{"compound": "sodium erbium vanadium oxide Na₃ErV₂O₈", "space_group": "P2₁/c", "method": "r2SCAN", "minimum V–O interatomic distance [Å]": 1.66, "minimum Er–O interatomic distance [Å]": 2.23, "minimum Na–O interatomic distance [Å]": 2.25}
{"compound": "stillwellite-type CaBPO₅", "system": "mobile holes (h⁺)", "method": "r²SCAN + SOC", "Seebeck coefficient (1e+18 cm⁻³ doping, 600 K) [μV/K]": 726, "Seebeck coefficient (1e+19 cm⁻³ doping, 600 K) [μV/K]": 528, "Seebeck coefficient (1e+20 cm⁻³ doping, 600 K) [μV/K]": 329, "Seebeck coefficient (1e+21 cm⁻³ doping, 600 K) [μV/K]": 128}
{"compound": "ZrPtAl", "space_group": "P-62c", "method": "r2SCAN", "N(EF) with SOC [per eV per atom]": 0.47, "cohesive energy including spin-orbit coupling [eV/atom]": 5.92}
{"compound": "bismuth copper sulfide BiCu₃S₄", "space_group": "Pmn2₁", "method": "r2SCAN", "minimum Cu–S interatomic distance [Å]": 2.25, "minimum Bi–S interatomic distance [Å]": 2.64}
{"compound": "Y₄N₂Te₂Se", "space_group": "C2/m", "method": "r2SCAN", "average ħω_LO [meV]": 26}
{"compound": "double perovskite Ba₂MgWO₆", "space_group": "Fm3̄m", "system": "300 K", "method": "r2SCAN", "κL [W/m·K]": 7.6, "κ_lat without phonon-isotope scattering [W/m·K]": 7.6, "lattice thermal conductivity at a grain size of 100 nm [W/m·K]": 5.1, "lattice contribution to the thermal diffusivity [mm²/s]": 3.1, "isochoric heat capacity per unit volume [MJ/(m³ K)]": 2.48, "heat-capacity-weighted mean anharmonic linewidth relative to frequency (%)": 1.6}
{"compound": "Lu₂O₂(O₂)", "space_group": "C2/m", "system": "conduction electrons", "method": "HSE06 + SOC", "Seebeck coefficient (1e+18 cm⁻³ doping, 900 K) [μV/K]": -831, "Seebeck coefficient (1e+19 cm⁻³ doping, 900 K) [μV/K]": -632, "Seebeck coefficient (1e+20 cm⁻³ doping, 900 K) [μV/K]": -434, "Seebeck coefficient (1e+21 cm⁻³ doping, 900 K) [μV/K]": -236}
{"compound": "SeS", "space_group": "C2", "method": "r²SCAN+rVV10 and r²SCAN", "maximum longitudinal piezoelectric coefficient e33* [C/m2]": 0.32, "highest longitudinal piezoelectric charge constant d [pC/N]": 29.9, "magnitude of the hydrostatic piezoelectric coefficient dh [pC/N]": 12.0, "effective g33 along the optimum direction [mV m/N]": 413, "highest thickness coupling coefficient k_t² [%]": 8.0, "highest electromechanical coupling k² in the thickness-shear mode [%]": 16.9}
{"compound": "yttrium niobium oxide YNbO₄", "space_group": "P2/c", "method": "r2SCAN", "dimensionless Fröhlich coupling strength for electrons": 3.23, "electron-polaron binding energy Eb [meV]": 255, "polaronic electron mass [m0]": 4.4, "hole Fröhlich coupling constant": 3.20, "binding energy E_pol of a hole polaron [meV]": 252, "m_pol (holes) [m0]": 4.4}
{"compound": "Li3UO4", "space_group": "I4/mmm", "method": "r²SCAN+U", "Li-projected ⟨ωph⟩ [cm^-1]": 314, "U-projected ⟨ωph⟩ [cm^-1]": 149, "O-projected ⟨ωph⟩ [cm^-1]": 358}
{"compound": "ordered Sn₀.₂₅Ge₀.₂₅Si₀.₅", "space_group": "I4̄2d", "method": "r2SCAN", "average ħω_LO [meV]": 26}
{"compound": "indium gallium sulfide InGaS₃", "space_group": "Cmc2₁", "method": "r²SCAN and r²SCAN+rVV10", "static k value": 10}